| formula | symmetry | case | method | density of states within about 0.4 eV of the Fermi level [states/eV per atom] |
|---|---|---|---|---|
| rhombohedral La3Ir2 | R-3, rhombohedral | Sr_La defect (10-fold site), 5.56% Sr substitution | DFT-PBEsol | 0.744 |